DFT results

[DFT (r2SCAN)] Cu2InGaTe4 (I-4): volume per atom = 29 Å3/atom
[r2SCAN+U] lead manganese oxide PbMn2O6 (P-31m): volume per atom = 11 Å3/atom
[PBE0] Li2TiSiO5 (Pnma): volume per atom = 10 Å3/atom
[r2SCAN+rVV10] magnesium mercury sulfide Mg2HgS3 (Cmc21): volume per atom = 23 Å3/atom
[r2SCAN+rVV10] SiTe (R3m): volume per atom = 25 Å3/atom
[DFT (r2SCAN)] Ba11(CN2)2N6 (Pnn2): volume per atom = 24 Å3/atom
[r2SCANh] KHoO2 (R-3m): volume per atom = 16 Å3/atom
[DFT (r2SCAN)] β-PtO2: volume per atom = 11 Å3/atom
[r2SCANh] BaMg2Al2N4 (Cm): volume per atom = 13 Å3/atom
[DFT (r2SCAN)] Ta3Ir4Al (P4/mmm): volume per atom = 15 Å3/atom
[hybrid DFT (HSE06)] Sr5Ta4O15 (P-3c1): volume per atom = 13 Å3/atom
[r2SCAN+rVV10] intermetallic Ba3Sn2 (P4/mbm): volume per atom = 42 Å3/atom
[hybrid DFT (HSE06)] AgGaTeSe (Cc): volume per atom = 28 Å3/atom
[DFT (r2SCAN)] scandium nickel germanide Sc9Ni5Ge8 (Immm): volume per atom = 17 Å3/atom
[r2SCAN+U] LiV(HPO4)(PO4) (Pc): volume per atom = 10 Å3/atom
[DFT (r2SCAN)] delta′-LiAl3 (Pm-3m): volume per atom = 16 Å3/atom
[r2SCAN+rVV10] intermetallic TaRu2 (Pnma): volume per atom = 15 Å3/atom
[r2SCAN+rVV10] CsSO3F (P21/c): volume per atom = 18 Å3/atom
[DFT (r2SCAN)] strontium cobalt nitride Sr2CoN2 (I4/mmm): volume per atom = 19 Å3/atom
[r2SCANh] MgBeSn2P4 (I-4): volume per atom = 22 Å3/atom
[r2SCAN+rVV10] RbTlGeS3 (C2/m): volume per atom = 28 Å3/atom
[r2SCAN+rVV10] InSnBr3 (R3c): volume per atom = 34 Å3/atom
[HSE06+D3] GeSe2 (Ibam): volume per atom = 27 Å3/atom
[DFT (r2SCAN)] GdSbTe3 (R3m): volume per atom = 35 Å3/atom